DFT results

Task: estimate the HSE06 ΔSCF on r2SCAN+rVV10 geometries result for a surface Al atom (bonded to H and 3 N; 0.1 Å above the adsorbate-free surface's top heavy atom) beside reacted GeH4 (split into GeH3 (on N) and H (on Al)) on clean (10$\bar{1}$0) surface of AlN (θ = 1.08 nm⁻²) (remark: its lab check passed, but had no case like this; its calibration, in a metal, may not carry over; other products may be lower).
Answer: Al 2p3/2 core ionization energy (relative to the vacuum level of the surface with no adsorbate, calibrated using one experimental peak) 77.84 eV

Task: estimate the RPBE ΔSCF on r2SCAN+rVV10 geometries result for a surface Al atom (bonded to 8 Al, and to Co of the adsorbate; 0.2 Å above the adsorbate-free surface's top heavy atom) beside the adsorbed product of the step CoCp2 → Co(C5H5)* + C5H5* on pristine Al(111) (θ = 0.91 nm⁻²) (remark: its lab check passed, but had no case like this; the product may have lower forms).
Answer: E$_B$(Al 2p3/2) (E$_F$ = 0, calibrated to one experimental line) 72.86 eV and Al 2p3/2 chemical shift referenced to the substrate's own Al 2p3/2 line 0.22 eV

Q: What does PBEsol ΔSCF on r2SCAN+rVV10 geometries give for a surface Al atom (bonded to 5 O; 0.7 Å below the adsorbate-free surface's top heavy atom) beside intact adsorbed SnCl4 on Al$_2$O$_3$(0001) (α phase, clean surface) (θ = 0.73 nm⁻²) (remark: its lab check passed, but had no case like this; partly dissociated, with a bond stretched by over 18%; its calibration, in a metal, may not carry over; at best metastable, as a reacted form is lower)?
A: The Al 2p3/2 core ionization energy (relative to the vacuum level of the surface with no adsorbate, calibrated using one experimental peak) is 78.31 eV.